First-principles data

4H-SiC (P63mc), Ru on Si's site, 4H polytype, charge +1, spin 1/2, on the hexagonal site of Si, about C1 symmetry, nucleus: Si with 4 C at 1.88 to 1.91 Å, 3.1 Å from the atom with the most spin | PBEsol on HSE06 geometries (remark: sensitive to the k-mesh; the isotropic part lacks core polarization) | ²⁹Si isotropic hyperfine coupling constant -25.7 MHz | ²⁹Si dipolar hyperfine coupling T (A∥ = a_iso + 2T) -3.80 MHz
amorphous In-Zn oxide (In:Zn = 2:1), O atom (bonded to 3 In; to 3 In and 1 Zn without the defect; 3.74 Å from the defect) at interstitial H (charge -1; as H on metal; nearest metals Zn at 1.6 Å, Zn at 1.7 Å, In at 2.9 Å, In at 3.3 Å and Zn at 3.6 Å) | r2SCAN meta-GGA (remark: not checked against measurements; a learned potential made the glass; usually not the lowest form at this charge; includes a lasting rearrangement of the glass; without the cell's charged background, about 0.2 eV higher per unit of positive charge; with the core hole its sign may differ) | O 1s binding energy shift in the initial-state approximation, relative to the O mean in the pristine film -0.26 eV | O 1s binding energy shift without final-state effects, relative to the same atom in the absence of the defect -0.42 eV